Computed values

At the MACE-MPA-0 (machine-learned potential) level, hexagonal WO3 (P6/mmm, hexagonal) shows a θD from the mean sound velocity of 526.8 K. As measured, WO3 (phase not stated) has a Debye temperature of 380 K (1 to 55 K, calorimetric, heat capacity). At the PET-MAD-S 1.6 (machine-learned potential) level, a freestanding sheet of ReMo2S3Se3 (-1.5% in-plane biaxial strain) shows a strain energy Es of 6.321 meV atom⁻¹ and an avg. in-plane σ2D (tension > 0) of -2.168 N/m. According to r2SCAN+D3(BJ), W3TaS8 (Pmm2, orthorhombic) ((010)-plane biaxial strain: +2%) has a unit-cell parameter a of 3.274 Å, a cell parameter along the b axis of 12.19 Å, a lattice parameter c of 5.677 Å, a theoretical density of 7.247 g/cm³, an average nearest-neighbor distance ⟨dNN⟩ of 2.427 Å and a shortest W–X distance (X in the first shell) of 2.418 Å. According to PBEsol, Zn2AuMn3 (Cmmm, orthorhombic) (uniaxial strain ∥ [001]: -0.8%) has an average DOS within approximately ±0.2 eV of the Fermi level of 0.849 states/eV per atom, a near-EF spin polarization of -58.78 %, a largest single-site spin moment (m_max) of 3.188 μB, a strain energy Es of 0.174 meV atom⁻¹ and an applied uniaxial stress (σ > 0 for tension) of -0.553 GPa. At the LDA level, SrTiO3 (Amm2) (remark: doubtful: the cell may not be fully relaxed) shows a calculated smallest direct gap of 2.107 eV. Measurements on SrTiO3 (cubic perovskite, Pm-3m) find a smallest direct gap of 3.75 eV (Γ-Γ). According to PBE+D3(BJ), GaB3N2P2 (Pmm2, orthorhombic) has a formation enthalpy of -0.04 eV per atom. According to PBE+U, cuprite Cu2O (uniaxial strain ∥ [111]: +1.5%) (remark: without LO-TO splitting) has a highest optical phonon frequency at Γ of 593 cm^-1. Experimentally, unstrained Cu2O (Pn-3m) has a highest zone-centre phonon of 79 meV, or 637 cm⁻¹ (Γ4- (Γ15-) mode). According to LDA, Ti3VSi8 (Amm2) has a volume per atom of 13.4 Å³/atom. According to MACE-MPA-0 (machine-learned potential), Ge6SiO8 (P63mc, hexagonal) has a min. optical phonon freq. at Γ (imag. as negative) of -105.5 cm^-1. According to PBEsol, WMoCSi (P3m1) (+2% biaxial strain in the (0001) plane, other dimensions held) has an average nearest-neighbor distance ⟨dNN⟩ of 2.303 Å, a shortest Mo–X distance (X in the first shell) of 2.239 Å and a maximum first-shell Mo–neighbour separation r_max of 2.239 Å. At the LDA level, NbTa2C3 (P-6m2, hexagonal) (using the Ta2NbN3 cell parameters) shows an average DOS within approximately ±0.2 eV of the Fermi level of 0.732 states/eV per atom. According to PBEsol, BaPbSr2Hf4O12 (I4/mmm) (+0.5% biaxial strain in the (001) plane) has an electron effective mass m* of 0.76 m0. According to PBEsol, VTiO4 (I-4m2, tetragonal) (Imm2 before geometry optimization) (remark: doubtful: it includes the strain energy of another functional's geometry) has a relative total energy (P21/c phase taken as zero) of 10.30 meV atom⁻¹. According to PET-OMat-S (machine-learned potential), SnSi3C2Ge2 (P3m1, trigonal) has a formation enthalpy of 0.16 eV per atom. At the PBE level, NiIrMn6 (P4/mmm, tetragonal) shows an average DOS within approximately ±0.2 eV of the Fermi level of 1.314 states/eV per atom, a near-EF spin polarization of 6.38 % and a largest single-site spin moment (m_max) of 0.637 μB. At the HSE06@PBE level, GaRbO2 (Fd-3m, cubic) ((001)-plane biaxial strain: -1%) shows a calculated smallest direct gap of 4.292 eV.